With PBEsol + Landauer transport, we obtain for the Ni-decorated Σ5(001) twist GB in fcc-Cu (sitting substitutionally on Cu positions, solute excess counted as 1.56 solute atoms per nm²) (remark: the same calculation in r2SCAN missed its lab check on pure metals' clean boundaries; the solute hardly binds there; the solute's site lies off the boundary plane; may not be converged) a specific resistance added to the clean boundary's of 0.017 fΩ m², a specific resistance of 0.177 fΩ m², a mean electron reflection probability of 16.4 % and a Landauer conductance per area of 0.9280 ×10¹⁵ S/m².

With r²SCAN + Landauer transport, we obtain for B solute at the bcc W Σ13 (431)[-111] STGB (at interstitial sites, 3.91 atoms nm⁻² of solute) (remark: this method missed its lab check on pure metals' clean boundaries; the solute changed the boundary's structure; the functionals differ widely on the added resistance; may not be converged) a specific resistance added to the clean boundary's of -0.060 fΩ m², a specific resistance of 1.42 fΩ m², a mean electron reflection probability of 53.8 % and a Landauer conductance per area of 0.3798 ×10¹⁵ S/m².

With LDA + Landauer transport, we obtain for Mn_Co substitutional defect at the Σ9 (221)/[1-10] symmetric tilt GB in fluorite CoSi<sub>2</sub> (0.79 solute atoms/nm²) (remark: the same calculation in r2SCAN missed its lab check on pure metals' clean boundaries; a lower, rearranged form isn't counted; what a magnetic solute adds depends strongly on the functional; the functionals differ on the solute's moment; may not be converged; its magnetic state is unsure) a specific resistance added to the clean boundary's of -0.2 fΩ m², a specific resistance of 1.67 fΩ m², a mean electron reflection probability of 57.9 % and a Landauer conductance per area of 0.3461 ×10¹⁵ S/m².

Calculations on Ni at the (11-23)[1-100] symmetric tilt boundary in hexagonal close-packed Ru (sitting substitutionally on Ru positions, solute excess counted as 3.63 solute atoms per nm²) with LAK + Landauer transport (remark: the same calculation in r2SCAN missed its lab check on pure metals' clean boundaries; the solute changed the boundary's structure; may not be converged) yield a specific resistance added to the clean boundary's of -0.034 fΩ m², a specific resistance of 0.623 fΩ m², a mean electron reflection probability of 52.1 % and a Landauer conductance per area of 0.8366 ×10¹⁵ S/m².

With LDA + Landauer transport, we obtain for Mo replacing Ni at a (101) twin boundary in NiSi (MnP-type) (1.98 solute atoms/nm²) (remark: the same calculation in r2SCAN missed its lab check on pure metals' clean boundaries; a lower structure may exist; the solute changed the boundary's structure; what a magnetic solute adds depends strongly on the functional; the functionals differ on the solute's moment; may not be converged; its magnetic state is unsure) a specific resistance added to the clean boundary's of 0.5 fΩ m², a specific resistance of 2.08 fΩ m², a mean electron reflection probability of 56.9 % and a Landauer conductance per area of 0.2738 ×10¹⁵ S/m².

With LAK + Landauer transport, we obtain for Sn substituting for Cu at the Σ5 (310)[001] symmetric tilt grain boundary in θ-CuAl2 (1.1 solute atoms/nm²) (remark: the same calculation in r2SCAN missed its lab check on pure metals' clean boundaries; may include another fault beside the boundary; may not be converged) a specific resistance added to the clean boundary's of 0.080 fΩ m², a specific resistance of 0.604 fΩ m², a mean electron reflection probability of 35.5 % and a Landauer conductance per area of 0.5873 ×10¹⁵ S/m².

With r²SCAN + Landauer transport, we obtain for the Ti-doped Σ7 (321)[-111] symmetric tilt grain boundary of fcc Ir (sitting substitutionally on Ir positions, solute excess counted as 1.21 solute atoms per nm²) (remark: this method missed its lab check on pure metals' clean boundaries; the solute hardly binds there; the solute's site lies off the boundary plane; may not be converged) a specific resistance added to the clean boundary's of 0.037 fΩ m², a specific resistance of 0.792 fΩ m², a mean electron reflection probability of 61.3 % and a Landauer conductance per area of 0.7745 ×10¹⁵ S/m².

With r²SCAN + Landauer transport, we obtain for substitutional Ag on Al sites at the Σ3 (111)[1-10] STGB in CsCl-structured NiAl (7.04 solute atoms/nm²) (remark: this method missed its lab check on pure metals' clean boundaries; may not be converged) a specific resistance added to the clean boundary's of 0.125 fΩ m², a specific resistance of 0.825 fΩ m², a mean electron reflection probability of 47.1 % and a Landauer conductance per area of 0.5712 ×10¹⁵ S/m².

Calculations on Zn at a symmetric tilt GB (Σ11, GB plane (332), rotation axis [1-10]) in Mo (bcc) (sitting substitutionally on Mo positions, solute excess counted as 4.3 solute atoms per nm²) with PBEsol + Landauer transport (remark: the same calculation in r2SCAN missed its lab check on pure metals' clean boundaries; may not be converged) yield a specific resistance added to the clean boundary's of -0.072 fΩ m², a specific resistance of 0.813 fΩ m², a mean electron reflection probability of 50.3 % and a Landauer conductance per area of 0.6191 ×10¹⁵ S/m².

Calculations on substitutional P on the Ru site at the Σ7(321)[-111] symmetric tilt grain boundary in CsCl-type RuAl (1.0 solute atoms/nm²) with r²SCAN + Landauer transport (remark: this method missed its lab check on pure metals' clean boundaries; may not be converged) yield a specific resistance added to the clean boundary's of 0.2 fΩ m², a specific resistance of 1.32 fΩ m², a mean electron reflection probability of 64.4 % and a Landauer conductance per area of 0.4869 ×10¹⁵ S/m².

Calculations on copper at the symmetric [1-10] tilt boundary Σ3 (112) of fcc aluminum (sitting substitutionally on Al positions, solute excess counted as 2.56 solute atoms per nm²) with PBEsol + Landauer transport (remark: the same calculation in r2SCAN missed its lab check on pure metals' clean boundaries; the solute changed the boundary's structure; may not be converged) yield a specific resistance added to the clean boundary's of 0.014 fΩ m², a specific resistance of 0.309 fΩ m², a mean electron reflection probability of 31.6 % and a Landauer conductance per area of 1.023 ×10¹⁵ S/m².

Calculations on the Mg-decorated Σ5(001) twist GB in fcc-Rh (sitting substitutionally on Rh positions, solute excess counted as 2.77 solute atoms per nm²) with LAK + Landauer transport (remark: the same calculation in r2SCAN missed its lab check on pure metals' clean boundaries; may not be converged) yield a specific resistance added to the clean boundary's of 0.137 fΩ m², a specific resistance of 0.512 fΩ m², a mean electron reflection probability of 55.1 % and a Landauer conductance per area of 1.076 ×10¹⁵ S/m².

With PBEsol + Landauer transport, we obtain for Mo on the Al site at the Σ11 (113)[1-10] symmetric tilt GB in L1_2 Al<sub>3</sub>Sc (1.81 solute atoms/nm²) (remark: the same calculation in r2SCAN missed its lab check on pure metals' clean boundaries; may not be converged) a specific resistance added to the clean boundary's of -0.11 fΩ m², a specific resistance of 1.60 fΩ m², a mean electron reflection probability of 48.0 % and a Landauer conductance per area of 0.2993 ×10¹⁵ S/m².